## a-C:H with 36 at.% H (modeled as C96H54), one CO2 molecule, at one cell's bottleneck, in a ring of 23 C atoms, centred 1.52 Å from the nearest atom of the undisturbed glass, closest contact O to H 1.83 Å
r²SCAN+rVV10 results
remark: not checked against measurements; the glass is a bond-switching model; for the intact gas, which may also react with the glass
energy barrier for permeation from the gas phase to the highest saddle point on the most favourable path through the glass: 1.97 eV
bottleneck energy of the easiest diffusion path through the glass, relative to the most stable site: 1.90 eV
ZPVE contribution to the permeation energy barrier: 0.04 eV

## phosphosilicate glass (P/Si molar ratio 0.125, simulated as Si32P4O74), one Ar atom, at one cell's bottleneck, in a ring of 9 Si, 1 P and 10 O atoms, centred 1.56 Å from the nearest atom of the undisturbed glass, closest contact Ar to O 2.63 Å
r²SCAN on r²SCAN+rVV10 geometries results
remark: not checked against measurements; the glass is a bond-switching model
energy barrier for permeation from the gas phase to the highest saddle point on the most favourable path through the glass: 1.72 eV
bottleneck energy of the easiest diffusion path through the glass, relative to the most stable site: 1.80 eV